Computed values

amorphous indium hafnium zinc oxide with In:Hf:Zn = 3:1:2 | HISS (remark: a learned potential made the glass; not checked against measurements; larger cells give narrower gaps) | calculated gap with band-tail states included 3.39 eV
amorphous InGaZnO4 of low density (5.53 g/cm³) | HSE06 (remark: a learned potential made the glass; this method's gaps are too narrow, to judge by measurements; larger cells give narrower gaps) | calculated gap with band-tail states included 2.52 eV
amorphous SnO2 | HSE06 (remark: a learned potential made the glass; not checked against measurements; this method's gaps are too narrow, to judge by measurements on In-Ga-Zn oxides; larger cells give narrower gaps) | calculated gap with band-tail states included 2.01 eV
organosilicate glass (SiCOH) with one methyl group to each Si | r²SCAN+rVV10 (remark: the glass is a bond-switching model) | calculated HOMO–LUMO gap including tail states 5.91 eV
amorphous In-Ga-Zn oxide (In:Ga:Zn = 4:2:3) | DD-PBE0 (remark: a learned potential made the glass; larger cells give narrower gaps) | calculated gap with band-tail states included 3.07 eV
amorphous Si₃N₄ | r²SCAN+rVV10 (remark: a learned potential made the glass) | calculated HOMO–LUMO gap including tail states 3.40 eV
amorphous indium tin zinc oxide with In:Sn:Zn = 1:1:1 | HSE06 (remark: a learned potential made the glass; not checked against measurements; this method's gaps are too narrow, to judge by measurements on In-Ga-Zn oxides; larger cells give narrower gaps) | calculated gap with band-tail states included 2.08 eV
a-In-Ga-O with an In:Ga atomic ratio of 1:2 | HISS (remark: a learned potential made the glass; larger cells give narrower gaps) | calculated gap with band-tail states included 3.90 eV